At the r²SCAN level, an O atom (bonded to 3 In and 1 Ga; 3.61 Å from the defect) at an O vacancy (charge 0; the missing O was bonded to 1 In, 1 Ga and 2 Zn; nearest metals Ga at 1.5 Å, In at 1.9 Å, Zn at 2.2 Å, Zn at 2.5 Å and In at 3.5 Å) in amorphous InGaZnO4 (cooled at 270 K/ps) (remark: not checked against measurements; a learned potential made the glass; with the core hole its sign may differ) shows a ΔE_B(O 1s, initial state) with respect to the pristine-film O average of 0.15 eV and an initial-state ΔBE(O 1s) vs. the same atom without the defect of -0.06 eV.

At the r²SCAN level, an O atom (bonded to 2 Ga and 2 Zn; 3.58 Å from the defect) at interstitial H (charge +1; as a hydroxyl; nearest metals Zn at 2.5 Å, In at 2.7 Å, Ga at 2.8 Å, Ga at 3.0 Å and In at 3.1 Å) in amorphous oxide with a metal composition of In:Ga:Zn = 3:1:2 (remark: not checked against measurements; a learned potential made the glass; the structure isn't a minimum in HSE06; without the cell's charged background, about 0.2 eV higher per unit of positive charge; with the core hole its sign may differ) shows a ΔE_B(O 1s, initial state) with respect to the pristine-film O average of 1.08 eV and an initial-state ΔBE(O 1s) vs. the same atom without the defect of 0.47 eV.

At the r²SCAN level, an O atom (bonded to 2 Ga and 1 Zn; 3.74 Å from the defect) at an O vacancy holding one H (charge +1; as H on metal; the missing O was bonded to 3 Ga; nearest metals Ga at 1.8 Å, Ga at 2.0 Å, Ga at 2.3 Å, Ga at 3.3 Å and Zn at 3.4 Å) in amorphous gallium-zinc oxide (2:1 Ga:Zn) (remark: not checked against measurements; a learned potential made the glass; without the cell's charged background, about 0.2 eV higher per unit of positive charge; with the core hole its sign may differ) shows a ΔE_B(O 1s, initial state) with respect to the pristine-film O average of -0.41 eV and an initial-state ΔBE(O 1s) vs. the same atom without the defect of 0.01 eV.

According to r²SCAN, an O atom (bonded to 4 In; 3.72 Å from the defect) at an O vacancy (charge 0; the missing O was bonded to 3 In; nearest metals In at 1.8 Å, In at 2.3 Å, In at 2.3 Å, In at 3.1 Å and In at 3.6 Å) in amorphous oxide with a metal composition of In:Ga:Zn = 10:1:1 (remark: not checked against measurements; a learned potential made the glass; it may ionize in a larger cell; with the core hole its sign may differ) has a ΔE_B(O 1s, initial state) with respect to the pristine-film O average of 0.15 eV and an initial-state ΔBE(O 1s) vs. the same atom without the defect of -0.01 eV.